DFT results

compound, space group, system, experiment, theory, remark, result
trigonal TaWMo2N4, P3m1, "Mo_{W}⁰, simulation box of 32 atoms", -, DFT (PBEsol), -, DOS within ~0.4 eV of E_F 0.320 states/eV per atom
hexagonal SiGe, P-6m2, "(11-20) surface plane, 9.8 Å thick hydrogen-passivated film", -, GLLB-SC, -, calculated minimum vertical band gap 2.493 eV
trigonal ScIn2Al3N6, P3m1, "Zn_{In} (site 1 of 2), substituted fraction x = 1/6", -, DFT (PBEsol), -, substitutional energy 0.67 eV
trigonal stannic oxide (SnO2), P3_221, "(0001) surface plane, 10.4 Å thin film", -, DFT (PBE), doubtful: it includes the strain energy of another functional's geometry, γ_surf 0.76 J m-2
monoclinic Ti4Ru2C3N3, Pm, -, -, PET-MAD-S 1.6 (machine-learned potential), -, bulk modulus 246 GPa
rock-salt lead(II) selenide, Fm-3m, "(110) surface plane, 11.0 Å thin film", "bulk PbSe (rocksalt, Fm-3m): smallest direct gap = 0.29 eV (300 K)", AM05, doubtful: the gap is so narrow that the bands may be crossed or inverted, calculated minimum vertical band gap 0.206 eV
orthorhombic ScNbB2, Pmn2_1, "C_{B} (site 1 of 2), substituted fraction x = 1/16", -, DFT (r2SCAN), -, DOS within ~0.4 eV of E_F 0.491 states/eV per atom
tetragonal thallium gallium selenide (TlGaSe2), I4/mcm, "(100) surface plane, 11.7 Å thin film", -, DFT-LDA, -, mean nearest-neighbour (NN) spacing 2.602 Å; slab thickness between the outermost nuclei 10.31 Å; minimum interatomic distance 2.390 Å
rhombohedral Rb4Au7Sn2, R-3m, -, -, PET-OMat-S (machine-learned potential), -, E_f -0.37 eV atom⁻¹
B3N2P, P3m1, "neutral B vacancy (next to 3 N), 24-atom cell, from the pure elements", -, DFT (r2SCAN), -, ΔE_f 3.29 eV
monoclinic LiScBiNbO6, Pm, -, -, DFT (PBEsol), doubtful, electron effective mass 1.50 m_e
RuCuAl4, R-3m, -, -, DFT (PBE), -, DOS within ~0.2 eV of E_F 0.374 states/eV per atom